According to optB88-vdW//rev-vdW-DF2, the bond scission of adsorbed CH3C(C)CH that gives CH3C(C)C* and H* on rhodium (111) (remark: the same calculation in rev-vdW-DF2 missed its lab check) has an activation barrier relative to the adsorbed reactant of 0.81 eV.
According to rev-vdW-DF2, the bond scission of adsorbed MoCl2 that gives MoCl* and Cl* on molybdenum (110) (remark: this method missed its lab check) has an activation barrier relative to the adsorbed reactant of 0.38 eV.
According to RPBE//rev-vdW-DF2, the bond scission of adsorbed RuCl2 that gives RuCl* and Cl* on ruthenium (0001) has an activation barrier relative to the adsorbed reactant of 0.38 eV.
At the r2SCAN+rVV10//rev-vdW-DF2 level, the bond scission of adsorbed CH3CHCH2 that gives CH2CHCH2* and H* on iridium (111) (remark: the same calculation in rev-vdW-DF2 missed its lab check) shows an activation barrier relative to the adsorbed reactant of 0.45 eV and an apparent activation barrier, referenced to the gas-phase reactant of -1.15 eV.